Computed values

PBEsol gives rhombohedral AlGa2ScO6 (R3, #146) a lowest zone-center optical phonon frequency (negative if imaginary) of 171.2 1/cm.
PBE+D3(BJ) gives rhombohedral PbSiP2 (R3m, #160) (at 2 GPa) (remark: doubtful: the k-mesh, or the interpolation on it, may be too coarse) a lowest zone-center optical phonon frequency (negative if imaginary) of 56.62 1/cm.
MACE-MPA-0 (machine-learned potential) gives orthorhombic NbTaN2 (Imm2, #44) a lowest zone-center optical phonon frequency (negative if imaginary) of 178.5 1/cm.
SevenNet-0 (machine-learned potential) gives RbLiMgF4 (P4/mmm) a lowest zone-center optical phonon frequency (negative if imaginary) of -46.06 1/cm.
MACE-MPA-0 (machine-learned potential) gives hexagonal AgIO3 (P6_3, #173) a lowest zone-center optical phonon frequency (negative if imaginary) of 30.36 1/cm.
CHGNet 0.3.0 (machine-learned potential) predicts that alpha′-Ag3In (Pm-3m) (at 15 GPa) has a lowest zone-center optical phonon frequency (negative if imaginary) of 107.1 1/cm.
PBEsol predicts that hexagonal ZnCo (P-6m2, #187) (+1.5% biaxial strain in the (0001) plane) has a lowest zone-center optical phonon frequency (negative if imaginary) of 137.1 1/cm.
PBE gives galena (PbS) (+0.75% biaxial strain in the (001) plane) a lowest zone-center optical phonon frequency (negative if imaginary) of 23.35 1/cm.
PBEsol gives tetragonal Al4P3As (I-42m, #121) a lowest zone-center optical phonon frequency (negative if imaginary) of 119.5 1/cm, a mean electronic dielectric constant ε∞ of 8.618 and a directionally averaged long-wavelength refractive index of 2.936.
PET-OMat-S (machine-learned potential) gives a two-dimensional crystal of TiGePTe2 (-2% biaxial strain in its plane) a lowest zone-center optical phonon frequency (negative if imaginary) of 30.26 1/cm.
PBEsol+U predicts that trigonal ScIn2Cu3O6 (P-3m1, #164) has a lowest zone-center optical phonon frequency (negative if imaginary) of 23.35 1/cm.
PET-OMAD-S (machine-learned potential) predicts that hexagonal Zn (P6/mmm, #191) has a lowest zone-center optical phonon frequency (negative if imaginary) of -48.01 1/cm.